Task: estimate the r2SCAN+rVV10 result for rhombohedral In2Ge2Te5 (space group No. 166).
Answer: net magnetic moment 0.00 μB per atom

Q: What does DFT-r2SCAN give for monoclinic cupric metaphosphate (space group No. 15) (remark: the magnetic order is undecided)?
A: The net magnetic moment is 0.00 μB per atom.

Task: estimate the r2SCAN+rVV10 result for monoclinic MgYLaO4 (space group No. 11).
Answer: net magnetic moment 0.00 μB per atom

Q: What does r2SCAN+U+rVV10 give for monoclinic Ti2BiO5 (space group No. 11)?
A: The net magnetic moment is 0.00 μB per atom.

Q: What does r2SCAN+rVV10 give for orthorhombic FeMnTiK3As4 (space group No. 39)?
A: The net magnetic moment is 0.00 μB per atom.

Task: estimate the r2SCAN+rVV10 result for monoclinic Mg3YAsP2 (space group No. 12).
Answer: net magnetic moment 0.00 μB per atom

Q: What does r2SCANh give for chalcopyrite silver thioaluminate?
A: The net magnetic moment is 0.00 μB per atom.

Q: What does HSE06+D3 give for MnSnVO6 (space group P2/c) (remark: the magnetic order is undecided)?
A: The net magnetic moment is 0.11 μB per atom.

Task: estimate the DFT-r2SCAN result for triclinic RhBF6 (space group No. 2).
Answer: net magnetic moment 0.00 μB per atom

Task: estimate the r2SCAN+U result for Li2Ba5W2TeO15 (space group P63mc).
Answer: net magnetic moment 0.00 μB per atom

Q: What does DFT-r2SCAN give for cubic SnLa3 (space group No. 221) (remark: the magnetic order is undecided)?
A: The net magnetic moment is 0.20 μB per atom.

Task: estimate the r2SCAN+rVV10 result for ZrSn2Se6 (space group P3m1).
Answer: net magnetic moment 0.00 μB per atom